First-principles data

Sb₂Se₂Te, isolated sheet; HSE06; conduction band minimum below the vacuum level: 4.71 eV
rutile SnO₂ in P4₂/mnm, (100)-oriented surface, slab thickness = 9.5 Å; PBE+D3(BJ); conduction band minimum below the vacuum level: 6.35 eV; vs measured: SnO2 (P42/mnm): electron affinity 4.8 eV
GeSiO₄ in Cc, (010)-oriented surface, slab thickness = 8.9 Å; PBEsol; conduction band minimum below the vacuum level: 5.65 eV
HfTiO₄, (100) thin film, thickness ≈ 12 Å, indices referred to the ordered cell; r²SCAN; conduction band minimum below the vacuum level: 3.60 eV